Calculated properties

## m-zirconium(IV) oxide, substitutional N on the O site (NO), charge +2, spin 1/2, on the O site with 3 Zr at a mean 2.09 Å, about C1 symmetry, nucleus: Zr with 7 O at 2.07 to 2.30 Å, 3.13 Å from the atom with the most spin
DD-PBE0 on HSE06 geometries results
remark: the isotropic part is numerically unsure by about 3 MHz; the isotropic part lacks core polarization
⁹¹Zr Fermi contact term A_iso: -13.4 MHz

## monoclinic HfZrO4 (hafnium zirconate) (Pc, No. 7), Zr monovacancy (VZr), polar orthorhombic phase, Hf and Zr in alternate (001) planes, charge -3, spin 1/2, about C1 symmetry, nucleus: Zr with 7 O at 2.03 to 2.28 Å, 3.2 Å from the atom with the most spin
PBEsol on HSE06 geometries results
remark: this charge is never the stable one; the isotropic part is numerically unsure by about 3 MHz; the isotropic part lacks core polarization
⁹¹Zr Fermi contact term A_iso: 2.16 MHz